We ran r2SCAN on VAuGa (P4/nmm) and found that its ε_2 at 0.5 eV excluding the intraband (Drude) term is 38, its ε_2 at 0.75 eV excluding the intraband (Drude) term is 23, its ε_2 at 1 eV excluding the intraband (Drude) term is 18, its ε_2 at 1.25 eV excluding the intraband (Drude) term is 21, its ε_2 at 1.5 eV excluding the intraband (Drude) term is 30 and its ε_2 at 2 eV excluding the intraband (Drude) term is 25. When La2Cu2Si (lanthanum copper silicide) (Cmmm, #65) is calculated with r2SCAN, the ε_2 at 0.5 eV excluding the intraband (Drude) term is 57, the ε_2 at 0.75 eV excluding the intraband (Drude) term is 43, the ε_2 at 1 eV excluding the intraband (Drude) term is 36, the ε_2 at 1.25 eV excluding the intraband (Drude) term is 33, the ε_2 at 1.5 eV excluding the intraband (Drude) term is 23 and the ε_2 at 2 eV excluding the intraband (Drude) term is 17. When Pd4Ga3Si (palladium gallium silicide) (R3, #146) is calculated with r2SCAN, the ε_2 at 0.5 eV excluding the intraband (Drude) term is 10, the ε_2 at 0.75 eV excluding the intraband (Drude) term is 17, the ε_2 at 1 eV excluding the intraband (Drude) term is 23, the ε_2 at 1.25 eV excluding the intraband (Drude) term is 21, the ε_2 at 1.5 eV excluding the intraband (Drude) term is 21 and the ε_2 at 2 eV excluding the intraband (Drude) term is 29. We ran r2SCAN on the Ca-Mg-Sn compound CaMg2Sn2 (I4/mmm, #139) and found that its ε_2 at 0.5 eV excluding the intraband (Drude) term is 12, its ε_2 at 0.75 eV excluding the intraband (Drude) term is 9.4, its ε_2 at 1 eV excluding the intraband (Drude) term is 8.5, its ε_2 at 1.25 eV excluding the intraband (Drude) term is 9.0, its ε_2 at 1.5 eV excluding the intraband (Drude) term is 13 and its ε_2 at 2 eV excluding the intraband (Drude) term is 25. When PdPt9Sb2 (P4/mmm) is calculated with r2SCAN, the ε_2 at 0.5 eV excluding the intraband (Drude) term is 57, the ε_2 at 0.75 eV excluding the intraband (Drude) term is 48, the ε_2 at 1 eV excluding the intraband (Drude) term is 59, the ε_2 at 1.25 eV excluding the intraband (Drude) term is 62, the ε_2 at 1.5 eV excluding the intraband (Drude) term is 51 and the ε_2 at 2 eV excluding the intraband (Drude) term is 27. When the Ni-Cu compound Ni2Cu (I4/mmm, #139) is calculated with r2SCAN, the ε_2 at 0.5 eV excluding the intraband (Drude) term is 97, the ε_2 at 0.75 eV excluding the intraband (Drude) term is 98, the ε_2 at 1 eV excluding the intraband (Drude) term is 56, the ε_2 at 1.25 eV excluding the intraband (Drude) term is 40, the ε_2 at 1.5 eV excluding the intraband (Drude) term is 30 and the ε_2 at 2 eV excluding the intraband (Drude) term is 18. When the Au-Zn-In compound Au4Zn3In (Pmma, #51) is calculated with r2SCAN, the ε_2 at 3 eV excluding the intraband (Drude) term is 6.6 and the ε_2 at 5 eV excluding the intraband (Drude) term is 3.0. We ran r2SCAN on Y6As5P (C2/m, #12) and found that its ε_2 at 0.5 eV excluding the intraband (Drude) term is 0.72, its ε_2 at 0.75 eV excluding the intraband (Drude) term is 0.28, its ε_2 at 1 eV excluding the intraband (Drude) term is 5.6, its ε_2 at 1.25 eV excluding the intraband (Drude) term is 10, its ε_2 at 1.5 eV excluding the intraband (Drude) term is 12 and its ε_2 at 2 eV excluding the intraband (Drude) term is 10. When RbCd4As2P (R-3m, #166) is calculated with r2SCAN+rVV10, the ε_2 at 0.5 eV excluding the intraband (Drude) term is 1.2, the ε_2 at 0.75 eV excluding the intraband (Drude) term is 1.3, the ε_2 at 1 eV excluding the intraband (Drude) term is 1.8, the ε_2 at 1.25 eV excluding the intraband (Drude) term is 3.2, the ε_2 at 1.5 eV excluding the intraband (Drude) term is 6.8 and the ε_2 at 2 eV excluding the intraband (Drude) term is 6.8. We ran r2SCAN on the Ba-Mg-Ga compound BaMg5Ga3 (Cmcm, #63) and found that its ε_2 at 0.5 eV excluding the intraband (Drude) term is 81, its ε_2 at 0.75 eV excluding the intraband (Drude) term is 50, its ε_2 at 1 eV excluding the intraband (Drude) term is 38, its ε_2 at 1.25 eV excluding the intraband (Drude) term is 24, its ε_2 at 1.5 eV excluding the intraband (Drude) term is 24 and its ε_2 at 2 eV excluding the intraband (Drude) term is 22. We ran r2SCAN on MgTi6S12 (magnesium titanium sulfide) (C2/m, #12) and found that its ε_2 at 3 eV excluding the intraband (Drude) term is 4.0 and its ε_2 at 5 eV excluding the intraband (Drude) term is 9.1. We ran r2SCAN on the Cu-In-Sn compound CuInSn4 (C2/c, #15) and found that its ε_2 at 3 eV excluding the intraband (Drude) term is 10 and its ε_2 at 5 eV excluding the intraband (Drude) term is 2.9. When Sc6Ge2AsS3 (C2/m, #12) is calculated with r2SCAN, the ε_2 at 0.5 eV excluding the intraband (Drude) term is 3.1, the ε_2 at 0.75 eV excluding the intraband (Drude) term is 8.3, the ε_2 at 1 eV excluding the intraband (Drude) term is 10, the ε_2 at 1.25 eV excluding the intraband (Drude) term is 12, the ε_2 at 1.5 eV excluding the intraband (Drude) term is 13 and the ε_2 at 2 eV excluding the intraband (Drude) term is 13. We ran r2SCAN on the Ca-Y-Ni-In compound CaYNi4In2 (Pmm2, #25) and found that its ε_2 at 3 eV excluding the intraband (Drude) term is 11 and its ε_2 at 5 eV excluding the intraband (Drude) term is 5.9. When the Mg-Zn-Ga compound MgZn11Ga (C2/m, #12) is calculated with r2SCAN, the ε_2 at 3 eV excluding the intraband (Drude) term is 10 and the ε_2 at 5 eV excluding the intraband (Drude) term is 2.0. We ran r2SCAN on BaRh2InGa (P4/nmm) and found that its ε_2 at 0.5 eV excluding the intraband (Drude) term is 73, its ε_2 at 0.75 eV excluding the intraband (Drude) term is 45, its ε_2 at 1 eV excluding the intraband (Drude) term is 41, its ε_2 at 1.25 eV excluding the intraband (Drude) term is 33, its ε_2 at 1.5 eV excluding the intraband (Drude) term is 25 and its ε_2 at 2 eV excluding the intraband (Drude) term is 17. When Ir3Te4Se2 (C2/m) is calculated with r2SCAN, the ε_2 at 3 eV excluding the intraband (Drude) term is 18 and the ε_2 at 5 eV excluding the intraband (Drude) term is 9.3. When the Ag-Au-In compound AgAu4In (C2/m, #12) is calculated with r2SCAN, the ε_2 at 0.5 eV excluding the intraband (Drude) term is 98, the ε_2 at 0.75 eV excluding the intraband (Drude) term is 37, the ε_2 at 1 eV excluding the intraband (Drude) term is 20, the ε_2 at 1.25 eV excluding the intraband (Drude) term is 11, the ε_2 at 1.5 eV excluding the intraband (Drude) term is 8.1 and the ε_2 at 2 eV excluding the intraband (Drude) term is 7.5. We ran r2SCAN on the Ta-Nb-Rh-Pt compound TaNbRhPt (Pmmm, #47) and found that its ε_2 at 0.5 eV excluding the intraband (Drude) term is 24, its ε_2 at 0.75 eV excluding the intraband (Drude) term is 18, its ε_2 at 1 eV excluding the intraband (Drude) term is 20, its ε_2 at 1.25 eV excluding the intraband (Drude) term is 22, its ε_2 at 1.5 eV excluding the intraband (Drude) term is 26 and its ε_2 at 2 eV excluding the intraband (Drude) term is 36. We ran r2SCAN on La6Pt5Au (C2/m) and found that its ε_2 at 3 eV excluding the intraband (Drude) term is 8.1 and its ε_2 at 5 eV excluding the intraband (Drude) term is 5.8. We ran r2SCAN on La2Rh4AgSb3 (lanthanum rhodium silver antimonide) (P-4m2, #115) and found that its ε_2 at 3 eV excluding the intraband (Drude) term is 10 and its ε_2 at 5 eV excluding the intraband (Drude) term is 6.9. We ran r2SCAN on U2SeS (R-3m, #166) and found that its ε_2 at 3 eV excluding the intraband (Drude) term is 6.1 and its ε_2 at 5 eV excluding the intraband (Drude) term is 5.0. We ran r2SCAN on Sc6Pd5Cu (Immm) and found that its ε_2 at 3 eV excluding the intraband (Drude) term is 4.7 and its ε_2 at 5 eV excluding the intraband (Drude) term is 13. When ScNiPtGa (P-3m1) is calculated with r2SCAN, the ε_2 at 0.5 eV excluding the intraband (Drude) term is 73, the ε_2 at 0.75 eV excluding the intraband (Drude) term is 45, the ε_2 at 1 eV excluding the intraband (Drude) term is 26, the ε_2 at 1.25 eV excluding the intraband (Drude) term is 22, the ε_2 at 1.5 eV excluding the intraband (Drude) term is 20 and the ε_2 at 2 eV excluding the intraband (Drude) term is 16. When Ba2MgPt3Sb4 (barium magnesium platinum antimonide) (P-4m2, #115) is calculated with r2SCAN+rVV10, the ε_2 at 0.5 eV excluding the intraband (Drude) term is 43, the ε_2 at 0.75 eV excluding the intraband (Drude) term is 35, the ε_2 at 1 eV excluding the intraband (Drude) term is 22, the ε_2 at 1.25 eV excluding the intraband (Drude) term is 16, the ε_2 at 1.5 eV excluding the intraband (Drude) term is 11 and the ε_2 at 2 eV excluding the intraband (Drude) term is 9.0. We ran r2SCAN on ZrMn6Ge6 (P6/mmm) and found that its ε_2 at 3 eV excluding the intraband (Drude) term is 17 and its ε_2 at 5 eV excluding the intraband (Drude) term is 13. When La2Rh2Sb (lanthanum rhodium antimonide) (P4/mbm, #127) is calculated with r2SCAN, the ε_2 at 0.5 eV excluding the intraband (Drude) term is 51, the ε_2 at 0.75 eV excluding the intraband (Drude) term is 40, the ε_2 at 1 eV excluding the intraband (Drude) term is 25, the ε_2 at 1.25 eV excluding the intraband (Drude) term is 22, the ε_2 at 1.5 eV excluding the intraband (Drude) term is 26 and the ε_2 at 2 eV excluding the intraband (Drude) term is 20. We ran r2SCAN on the Sr-Ag-In compound Sr3Ag9In2 (Immm, #71) and found that its ε_2 at 3 eV excluding the intraband (Drude) term is 4.0 and its ε_2 at 5 eV excluding the intraband (Drude) term is 3.6. When Ba2Au6ZnSi (barium gold zinc silicide) (Fm-3m, #225) is calculated with r2SCAN, the ε_2 at 3 eV excluding the intraband (Drude) term is 17 and the ε_2 at 5 eV excluding the intraband (Drude) term is 4.5. We ran r2SCAN on MgPd9Sb2 (P4/mmm) and found that its ε_2 at 3 eV excluding the intraband (Drude) term is 12 and its ε_2 at 5 eV excluding the intraband (Drude) term is 6.0. We ran r2SCAN on BaPd2GaSb (P4/nmm) and found that its ε_2 at 3 eV excluding the intraband (Drude) term is 5.9 and its ε_2 at 5 eV excluding the intraband (Drude) term is 5.9. We ran r2SCAN on the Mg-Zr compound MgZr2 (R-3m, #166) and found that its ε_2 at 0.5 eV excluding the intraband (Drude) term is 24, its ε_2 at 0.75 eV excluding the intraband (Drude) term is 50, its ε_2 at 1 eV excluding the intraband (Drude) term is 47, its ε_2 at 1.25 eV excluding the intraband (Drude) term is 39, its ε_2 at 1.5 eV excluding the intraband (Drude) term is 35 and its ε_2 at 2 eV excluding the intraband (Drude) term is 24.